First-principles data

Sc2AlSi2 (P4/mbm), (301) surface
functional: PBEsol
surface energy per unit area: 1.6 J/m2

PbLaY3Ge3O13 (P63), (10-11) surface
functional: r2SCAN
remark: may be polar
surface energy per unit area: 1.3 J/m2

Co3Ge2Mn3Si (P-62m), (10-10) face
functional: r2SCAN
surface energy per unit area: 1.6 J/m2

Se3SiZn (I-42d), (101) face
functional: r2SCAN+rVV10
remark: may be polar
surface energy per unit area: 0.7 J/m2

sulvanite-type copper vanadium telluride (P-43m), (311) face
functional: r2SCAN
remark: may be polar
surface energy per unit area: 0.5 J/m2

OTa8 (I4/mmm), (110) face
functional: r2SCAN
surface energy per unit area: 2.5 J/m2

P2Ru3STi3 (P-6), (11-21) face
functional: r2SCAN+rVV10
surface energy per unit area: 1.9 J/m2

FeMn3Y2 (R-3m), (10-14) face
functional: r2SCAN
surface energy per unit area: 1.5 J/m2